Within DFT (r2SCAN), CaZnPH (R3̄m) is found to have an enthalpy of formation of -0.83 eV per atom.
Within DFT (PBEsol), Zr2BiSb (R3m) is found to have a lowest optical phonon frequency at Γ (imaginary shown as negative) of 107.1 cm⁻¹.
Within r2SCAN+D3(BJ), IGZO (InGaZnO₄) (R3m) is found to have a low-frequency dielectric constant of 10.4.
Within r2SCAN+D3(BJ)-ATM, Ag₂Zn₂AlInSe₆ (P1) is found to have a hole effective mass mh* harmonically averaged over directions of 0.904 m₀ and an energy relative to the composition-weighted average of AgZnInSe₃ and AgZnAlSe₃ in their Cm forms of 1.354 meV/atom.
Within DFT (LDA), AgIn₃P₂Se₂ (P4̄m2) is found to have an elastic stiffness c44 of 23.36 GPa, a Poisson's ratio from the Hill-averaged bulk and shear moduli of 0.359, a polycrystalline longitudinal elastic wave velocity vl of 4.103 km s⁻¹, a polycrystalline transverse sound velocity of 1.926 km s⁻¹ and a θD from elastic constants of 217.7 K.
NaKTa2S4 (P-3m1) was studied in WC (remark: doubtful: it includes the strain energy of another functional's geometry), where its enthalpy of formation equals -1.25 eV per atom.
Within DFT (PBEsol), NbCuNi₆ (Cmmm) (under 8 GPa) is found to have a lowest optical phonon frequency at Γ (imaginary shown as negative) of 100.8 cm⁻¹.
Within DFT (PBEsol), Mg2ZnN2 (I4/mmm) is found to have a volume per atom of 11.8 Å³/atom.
Within HISS, Ta3VPt4Al4 (P-43m) is found to have a calculated bandgap of 1.37 eV.
HfV₂C (Cmmm) (same cell size and shape as HfTi₂C) was studied in WC, where its total magnetic moment per atom equals 0.00 μB per atom.
Within PET-OMat-S (machine-learned potential), B₄Al₂PSb₅ (P3m1) is found to have a lowest optical phonon frequency at Γ (imaginary shown as negative) of 38.95 cm⁻¹.
LaScIr (P4/nmm) was studied in vdW-DF2, where its volume per atom equals 25.5 Å³/atom.
Within optB88-vdW, HfTi₃N₂ (Imma) is found to have a volume per atom of 13.2 Å³/atom.
Within DFT (r2SCAN), FeAu₂Sb (I4/mmm) (remark: not the ground state) is found to have a lowest optical phonon frequency at Γ (imaginary shown as negative) of -33.91 cm⁻¹.
Within DFT (PBEsol), BaAg₂Cl₈ (I422) is found to have an elastic stiffness c33 of 22.10 GPa, an elastic stiffness c44 of 0.34 GPa and a Poisson's ratio from the Hill-averaged bulk and shear moduli of 0.424.
TiRhAs (F4̄3m) (+2% axial strain in the [111] direction) was studied in GW (G0W0 from HSE06), where its calculated bandgap equals 1.35 eV.
Ag₂Al₂Se₂TeS (P1) was studied in LAK, where its energy relative to the composition-weighted average of AgAlSeTe and AgAlSeS in their Cc forms equals 10.61 meV/atom.
ReFe4 (I4/mmm) was studied in DFT (r2SCAN), where its mean density of states in a window of roughly ±0.2 eV centred on EF equals 0.463 states/eV per atom, its spin polarization near EF equals 3.87 % and its largest atomic spin magnetic moment equals 2.769 μB.
Within r2SCAN+D3(BJ), AlTe (R-3m) is found to have a low-frequency dielectric constant of 8.5.
Within DFT (PBEsol), Ti2PtCuIn2 (P-6m2) (remark: without LO-TO splitting) is found to have a maximum zone-center phonon frequency (no LO-TO splitting) of 255 cm⁻¹.
Within DFT (PBEsol), SrPb3Ga4O10 (P1) is found to have a hole effective mass mh* harmonically averaged over directions of 1.480 m₀, a G_VRH of 43.53 GPa, a Hill Young's modulus EH of 116.6 GPa, a Poisson's ratio from the Hill-averaged bulk and shear moduli of 0.339 and a polycrystalline longitudinal elastic wave velocity vl of 4.773 km s⁻¹.
Within r2SCAN+SOC, Ga₃AlAsN₃ (Pm) is found to have a volume per atom of 13.7 Å³/atom.
In₄Bi₃Sb (P4̄3m) was studied in PET-OMat-S (machine-learned potential), where its energy relative to the composition-weighted average of InSb and InBi in their F4̄3m forms equals 0.897 meV/atom.
ZrTiBr₈ (P2) was studied in HSE06+D3, where its mean bond length between the Ti site and its 6 nearest neighbours equals 2.526 Å.
Mn₂B₂Si (Cmmm) (-0.8% equibiaxial strain in (001)) was studied in DFT (r2SCAN), where its mean density of states in a window of roughly ±0.2 eV centred on EF equals 0.348 states/eV per atom, its strain-induced change in total energy equals 2.335 meV/atom and its ⟨σ∥⟩ (tension positive) equals -5.666 GPa.
W₂TiMoSe₈ (P3m1) was studied in rVV10, where its volume per atom equals 21.7 Å³/atom.
Within vdW-DF-cx, Sc₂TiRuAl₂ (I4mm) (remark: doubtful: it includes the strain energy of another functional's geometry) is found to have an enthalpy of formation of -0.52 eV per atom.
Al₄As₃Bi (P4̄3m) was studied in PBEsol+D3(BJ), where its calculated minimum direct energy gap equals 0.279 eV.
Within DFT (r2SCAN), BaCaCuIn (R3m) is found to have a volumetric mass density of 4.140 g/cm³, an average nearest-neighbor distance ⟨dNN⟩ of 3.016 Å, an a-axis lattice constant of 4.666 Å, a length of lattice vector c of 22.70 Å and a mean bond length between the In site and its 3 nearest neighbours of 2.694 Å.
Within GW (G0W0 from r2SCAN), Sb₄O₂S₂TeSe (Cm) (-2% axial strain in the [010] direction) is found to have a calculated bandgap of 1.12 eV.
Ge₃C (R3m) (-1.5% axial strain in the [112̄0] direction) was studied in GFN1-xTB (tight binding), where its mean density of states in a window of roughly ±0.2 eV centred on EF equals 0.128 states/eV per atom, its strain-induced change in total energy equals 0.588 meV/atom and its longitudinal stress in uniaxial tension (+) or compression (−) equals -0.642 GPa.
Within DFT (PBEsol), InAlBP₃ (Pmn2₁) (remark: without LO-TO splitting) is found to have a maximum zone-center phonon frequency (no LO-TO splitting) of 671 cm⁻¹.